Computed values

| compound | space group | system | method | remark | surface energy per unit area [J m⁻²] |
|---|---|---|---|---|---|
| SrPt₄P₆ | C2/c | (001)-oriented surface | r²SCAN | may be polar | 1.42 |
| TbNb₂N₄ | Cmcm | (131)-oriented surface | r²SCAN | - | 1.48 |
| MgNb₂O₆ | P2₁/c | (011)-oriented surface | r²SCAN | - | 0.93 |
| CuPdS₂ | P4₂/mmc | (100)-oriented surface | r²SCAN | - | 0.60 |
| Ru₃Si | P4/mmm | (102)-oriented surface | r²SCAN | - | 2.23 |
| Cr₂Ir | Fd3̄m | (100)-oriented surface, no spin | r²SCAN | - | 3.46 |
| Ta₄Cu₃ | P6/mmm | (101̄0)-oriented surface | r²SCAN | - | 2.61 |
| Ba2MgTeO6 | Fm-3m | (210) surface | r2SCAN+rVV10 | - | 1.51 |
| Sr₂AuN | Cmcm | (011)-oriented surface | r²SCAN | - | 0.61 |
| ZrBe₈Sn₇As₁₂P₄ | P1 | (001)-oriented surface | r²SCAN | may be polar | 0.92 |
| clinopyroxene MgGeO₃ | - | (130)-oriented surface | r2SCAN+rVV10 | - | 1.33 |
| ZrV₂O₆ | Cm | (201̄)-oriented surface | r2SCAN+U | - | 0.70 |
| spinel MgGa₂O₄ | Fd3̄m | (310)-oriented surface | r²SCAN | - | 1.44 |
| Pd₄CdSi₂ | P4₂/mnm | (100)-oriented surface | r²SCAN | - | 1.29 |
| NaZn₂F₅ | Cmcm | (113)-oriented surface | r2SCAN+rVV10 | - | 0.66 |
| Pt₂MnSi | Pnma | (210)-oriented surface | r²SCAN | perhaps lowered by a distortion | 1.49 |
| ordered Mg₁.₈₇₅Zn₀.₁₂₅GaPN₄ | P1 | (011̄)-oriented surface | r²SCAN | - | 1.48 |
| Rb₃K₃Zn₄Sn₃Se₁₃ | R3m | (0001)-oriented surface | r2SCAN+rVV10 | - | 0.27 |
| HfRhCu₂ | F4̄3m | (311)-oriented surface | r2SCAN+rVV10 | perhaps lowered by a distortion | 2.17 |
| β-Ag₃VO₄ | - | (112)-oriented surface | r²SCAN | - | 0.41 |
| CsYS4 | P4/nbm | (111) surface | r2SCAN+rVV10 | - | 0.55 |
| cubic perovskite SrGeO₃ | - | (100)-oriented surface | r²SCAN | may be polar | 1.28 |
| GaAl₂P₃ | Pmn2₁ | (100)-oriented surface | r²SCAN | - | 1.00 |
| C₈O₄Se₂ | Pnnm | (111)-oriented surface | r2SCAN+rVV10 | - | 0.17 |
| KBi2 | Fd-3m | (331) surface | r2SCAN+rVV10 | - | 0.34 |
| ScVB₄ | P6/mmm | (0001)-oriented surface | r²SCAN | - | 3.51 |
| Pd2MnIn | Fm-3m | (110) surface | r²SCAN | - | 1.20 |
| Ca₂Ni₃Si₅ | Ibam | (101)-oriented surface, no spin | r²SCAN | - | 1.26 |
| α-Pt₂Si | - | (213)-oriented surface | r2SCAN+rVV10 | - | 1.84 |
| Ca₃CoMnO₆ | R3̄c | (101̄1)-oriented surface | r²SCAN | - | 1.34 |
| Sr2Rh3Ge | R-3m | (20-25) surface | r²SCAN | - | 1.00 |
| RaTaSe3 | P63/mmc | (10-10) surface | r2SCAN+rVV10 | - | 0.41 |